DFT results

When oxygen vacancy with incorporated nitrogen near the interface between amorphous HfO2 and the amorphous SiO2 beneath it (2.7 Å from interface 1 on the amorphous HfO2 side) is calculated with DFT-r2SCAN (remark: one site in one model; the glass itself may hold the carrier; the passivant doesn't stay bonded at the defect; the defect moves or rebonds away from this site; includes a wider rearrangement of the stack; the same calculation in HSE06 missed its lab check), the thermodynamic charge-state transition energy (+5/+4) measured from the valence band top of amorphous HfO2 is 0.20 eV.
We ran DD-PBE0 on HSE06 geometries on a palladium atom occupying a gallium lattice site (PdGa) in zincblende GaAs (charge 0, spin 3/2, about Td symmetry, nucleus: As with 3 Ga at 2.45 Å and 1 Pd at 2.46 Å, 2.46 Å from the atom with the most spin, mean of 4 alike) (remark: the ground state is unsure; the isotropic part lacks core polarization) and found that its A_iso(⁷⁵As) is 60.8 MHz and its ⁷⁵As anisotropic HFCC (A∥ − A_iso)/2 is 24.5 MHz.
We ran DFT-PBEsol on H at the Cu(111)/W(110) coincidence interface (area per solute 1.11 nm², surface cell ratio 10:8, relative rotation 5.3°, residual W strain -0.3% / -2.3%) (remark: not checked against measurements; an idealized interface, with no sites tried inside the W) and found that its solute trapping energy at the most stable trap site relative to an interstitial site in bulk Cu, negative if trapped is -0.27 eV.
We ran RPBE//r²SCAN+rVV10 on the removal of one surface atom as H2O(g) on amorphous InGaZnO4 with OH (rearranged, 6.9 HCl adsorbed per nm²) (1.16 nm² supercell) (remark: not checked against measurements; a rebuilt layer, which a real surface needn't reach; an upper bound; one patch of a glass that a learned potential made) and found that its lowest removal energy found among the sites, with any ligands supplied by the surface is 0.33 eV.
When an O atom (neighbours Zn at 1.93 Å (which has 4 O), Zn at 1.97 Å (4 O), Zn at 2.01 Å (5 O), Zn at 2.01 Å (4 O)) in amorphous InGaZnO_x (In/Ga/Zn molar ratio 1/1/4) (quenched, defect-free, sample ID 5, 1 eV broadening applied, energy calibrant: measured ZnO peak) is calculated with LAK with a full core hole on r²SCAN geometries (remark: such values missed their lab check; a learned potential made the glass), the X-ray absorption onset E_onset at the O K edge (0.25 Mb criterion) is 531.64 eV, the O K-edge XAS centroid (528–548 eV) is 538.88 eV, the E_peak (O K-edge XAS, peak 1 of 3) is 533.2 eV, the photon energy of O K-edge absorption peak 2 of 3 is 536.7 eV and the O K-edge XAS peak energy E_peak (3rd of 3) is 541.7 eV.
We ran r²SCAN+rVV10 on the band of the antisymmetric Hf-N stretch of N bonded to two C and Hf (mixed with the rock of CH3 bonded to N; skeletal bend at N bonded to two C and Hf; 2 modes per cell) at the reacting site after the step O-H* + Hf(NMe2)4 → O-Hf(NMe2)3* + HNMe2 on AlN(10-10) with 1 ML OH atop surface Al and 1 ML H atop surface N (one per site) (0.9 nm² surface cell) (remark: noisy force constants; the product may have lower forms) and found that its harmonic freq. (intensity-weighted avg.) is 527 cm^-1 and its ω_harm (D in place of H) is 460 cm^-1.
We ran r²SCAN molecular dynamics on the recoil ejection of HfF from the surface of fluorinated monoclinic HfO2(-111) surface with 18.3 F atoms per nm² (kick 25° from the outward normal at a random open azimuth to the group HfF as a whole, which has 3 Hf-O and 4 Hf-F bonds to the surface and whose Hf lies 1.78 Å below the highest atom, 1.31 nm² cell at 0 K, one trajectory after a recoil of 13.0 eV, the departing fragment being the kicked atoms with any ligands that hung on them, less any that have broken away) (remark: may be off, as the trajectory didn't conserve energy well) and found that its rise of the departing fragment at a time of 18.22 fs is 0.57 angstrom, its rise of the departing fragment at a time of 35.48 fs is 1.07 angstrom, its rise of the departing fragment at a time of 53.48 fs is 1.53 angstrom, its rise of the departing fragment at a time of 74.48 fs is 2.01 angstrom, its rise of the departing fragment at a time of 101.36 fs is 2.50 angstrom and its rise of the departing fragment at a time of 140.9 fs is 3.03 angstrom.
When the attack of aqueous HF2⁻, accompanied by NH4⁺, that breaks the Ge–Ge bond of the Ge cluster model Ge(OH)3-GeH3 (3 extra explicit H2O, [preassociated etchant] = 1 M, associative mechanism) is calculated with r²SCAN-D4/SMD//B3LYP-D4 (remark: this method missed its lab check; the change with temperature is unreliable; ωB97M-V's barriers for Ge and SiGe are far above those from measured etch rates), the decadic logarithm of the Eyring–Polanyi rate per bond in s⁻¹ at 80 °C with the pre-formed etchant complex at 1 mol dm⁻³ is -9.4.
We ran DFT-PBEsol on WC (P-6m2) (isostructural with WC, tensile axis [2-1-10], superposed isotropic pressure held at 8 GPa, remaining stresses relaxed, stress and strain with respect to the hydrostatically compressed crystal) and found that its true stress at 15% elongation is 61.4 GPa, its true stress at 17.5% elongation is 65.8 GPa, its true stress at 20% elongation is 68.6 GPa, its true stress at 22.5% elongation is 69.2 GPa, its true stress at 25% elongation is 69.0 GPa and its true stress at 27.5% elongation is 64.4 GPa.
When a C atom (in C12H30MoN4; bonded to N and 3 C; one of 2 alike) of reacted Mo(NtBu)2(NMe2)2 (split into C10H24MoN3 (on W) and C2H6N (on W)) on clean W(110) (adsorbate coverage of 0.67 per nm²) is calculated with r²SCAN ΔSCF on r²SCAN+rVV10 geometries (remark: not checked against measurements; other products may be lower), the core-level C 1s binding-energy shift (relative to C bonded to N and 3 C in gaseous Mo(NtBu)2(NMe2)2, after adding the adsorbate-free surface's work function) is -0.23 eV, the initial-state part of the C 1s shift (relative to C bonded to N and 3 C in gaseous Mo(NtBu)2(NMe2)2, after adding the adsorbate-free surface's work function) is 1.58 eV and the final-state (screening) part of the C 1s shift (relative to C bonded to N and 3 C in gaseous Mo(NtBu)2(NMe2)2, after adding the adsorbate-free surface's work function) is -1.81 eV.
When an O atom (in O2; bonded to O, and to 2 Pd of the surface) of reacted O3 (split into O2 (on Pd) and O (on Pd)) on bare Pd(111) (coverage 0.95 per nm²) is calculated with r²SCAN ΔSCF on r²SCAN+rVV10 geometries (remark: not checked against measurements; other products may be lower), the core-level O 1s binding-energy shift (relative to O bonded to 2 O in gaseous O3, after adding the adsorbate-free surface's work function) is -10.99 eV, the initial-state part of the O 1s shift (relative to O bonded to 2 O in gaseous O3, after adding the adsorbate-free surface's work function) is -4.90 eV and the final-state (screening) part of the O 1s shift (relative to O bonded to 2 O in gaseous O3, after adding the adsorbate-free surface's work function) is -6.09 eV.
When an O atom (bonded to 3 In; 3.96 Å from the defect) at interstitial H (charge -1; as H on metal; nearest metals In at 1.9 Å, In at 2.7 Å, In at 2.9 Å, In at 3.1 Å and In at 3.2 Å) in In2O3 in the amorphous state is calculated with DFT-r2SCAN (remark: not checked against measurements; a learned potential made the glass; usually not the lowest form at this charge; without the cell's charged background, about 0.2 eV higher per unit of positive charge; with the core hole its sign may differ), the ΔEB(O 1s, initial state) with respect to the pristine-film O average is -0.38 eV and the O 1s BE shift (initial state only, same atom, defective minus pristine) is -0.14 eV.
When interstitial Ru in amorphous Y2O3 (charge state 0, averaged over the lowest-energy site in each cell) is calculated with PBEsol on r²SCAN geometries (remark: not checked against measurements; a learned potential made the glass; the glass settled further in some cells), the E_sol vs. bulk Ru is 3.31 eV and the formation energy with μ_Ru set to the energy of an isolated Ru atom is -4.46 eV.
We ran LAK on r²SCAN geometries on a Ga atom (bonded to 4 O; 3.28 Å from the defect) at interstitial H (charge -1; as H on metal; nearest metals Ga at 1.6 Å, Zn at 1.8 Å, Ga at 2.8 Å, Ga at 2.9 Å and Ga at 3.0 Å) in amorphous In-Ga-Zn oxide (In:Ga:Zn = 1:4:1) (remark: such values missed their lab check; a learned potential made the glass; usually not the lowest form at this charge) and found that its ⁷¹Ga quadrupole coupling C_Q (eQV_zz/h) is 18.7 MHz.
When an O atom (bonded to 1 Ga and 3 Zn at 1.90 to 2.36 Å) in a-Ga-Zn-O (cation ratio Ga:Zn = 1:5) (non-defective cell, melt-quench realization 4) is calculated with DFT-r2SCAN (remark: such values missed their lab check; a learned potential made the glass), the NQCC C_Q for ¹⁷O is -2.73 MHz and the quadrupole asymmetry parameter η is 0.86.
We ran harmonic transition-state theory on RPBE//rev-vdW-DF2 on the reaction Al(CH3CH(CH2)CH3)3Cl* + Cu* → Al(CH3CH(CH2)CH3)2Cl* + Cu(CH3CH(CH2)CH3)* on Al/Cu-terminated θ-CuAl2(101) (remark: only an estimate, as no saddle converged) and found that its 200 °C forward rate constant per site at unit coverages, log10(k/s⁻¹) is 7.7, its 300 °C forward rate constant per site at unit coverages, log10(k/s⁻¹) is 8.7 and its 400 °C forward rate constant per site at unit coverages, log10(k/s⁻¹) is 9.4.